1. cubic Laves phase PbAu2, (001)-plane biaxial strain: -0.5%: PBEsol lowest Γ-point phonon frequency excluding acoustic modes (imaginary reported as negative) -28.02 cm^-1
2. alpha-CF4 (C2/c): vdW-DF-C09 (remark: doubtful: it includes the strain energy of another functional's geometry) formation energy per atom -1.90 eV atom⁻¹
3. Fe2Pd3Ni3 (Pm): PBEsol average volume per atom 12.3 Å3/atom
4. rock-salt gallium telluride (Fm-3m), ε_[001] = +0.75%, uniaxial: LDA density of states N(E) averaged over approximately EF ± 0.2 eV 0.380 states/eV per atom, ⟨vF⟩ 11.91 10⁵ m/s, total energy per atom referenced to zero strain 0.253 meV/atom, axial stress under uniaxial loading (tensile positive) 0.523 GPa
5. C14H12F4Br2N2 (P2_1/c): optB88-vdW (remark: doubtful: it includes the strain energy of another functional's geometry) formation energy per atom -0.30 eV atom⁻¹
6. BaIrPtO6 (P312), +1% biaxial strain in the (0001) plane: r2SCAN+SOC maximum local spin moment 1.156 μ_B, maximum absolute local orbital moment 0.031 μ_B
7. PdCeAs2 (P4/nmm): HISS density of states N(E) averaged over approximately EF ± 0.2 eV 0.631 states/eV per atom
8. Ga3PAs2 (I-4m2): PBEsol average volume per atom 21.8 Å3/atom
9. Al4CuCo2Ir (R-3m): HISS density of states N(E) averaged over approximately EF ± 0.2 eV 0.455 states/eV per atom
10. TaTi3Bi2P2 (P3m1): PBEsol formation energy per atom -0.70 eV atom⁻¹
11. Co5Mn4 (I4/mmm), ε_[100] = +1.2%, uniaxial: r2SCAN magnetic moment per atom 2.53 μB/atom
12. Sc2TlInSe4 (P2/m): PBEsol formation energy per atom -1.21 eV atom⁻¹
13. Si4H8N2S2 (C2/c): LDA computed minimum direct energy gap 3.214 eV
14. MnGa2SbO8 (Cmmm), at 10 GPa: HSE06 magnetic moment per atom 0.17 μB/atom
15. rhombohedral Lu6MoO12 (R-3): r2SCAN (remark: doubtful) average electron effective mass 4.54 mₑ
16. HfGeSi4N8 (Pm): r2SCAN computed minimum direct energy gap 3.442 eV
17. Ni12Pt3Mn (P4/mmm): r2SCAN calculated density 11.89 g/cm³, average nearest-neighbor distance 2.537 angstrom, a 3.608 angstrom, lattice constant c 14.42 angstrom, mean Pt-site bond distance (CN = 12) 2.558 angstrom
18. L12 Co3Ti: LDA density of states N(E) averaged over approximately EF ± 0.2 eV 1.427 states/eV per atom, ⟨vF⟩ 2.371 10⁵ m/s, maximum local spin moment 0.002 μ_B
19. A15 Mo3Si (Pm-3n): MACE-MPA-0 (machine-learned potential) formation energy per atom -0.32 eV atom⁻¹; vs lab value: formation enthalpy = -113 kJ/mol, or -0.293 eV/atom
20. CoIrScGe (F-43m), at 5 gigapascals: r2SCAN magnetic moment per atom 0.26 μB/atom
21. Ti3Fe4Sn (P4/mmm), on the lattice of Ti3Fe4Ga: HSE06 computed band-gap energy 0.00 eV
22. SiGe5N8 (Pm): PBEsol (remark: doubtful: two programs disagree under PBEsol) hole eff. mass (directional harmonic avg.) 7.184 mₑ
23. Bi2Sr3O4Te2 (R-3m): HISS+SOC computed minimum direct energy gap 0.847 eV
24. Al3Cd4AgBa2 (P-4m2), keeping the Ba2AgIn4Al3 lattice: BEEF-vdW (remark: doubtful) density of states N(E) averaged over approximately EF ± 0.2 eV 0.645 states/eV per atom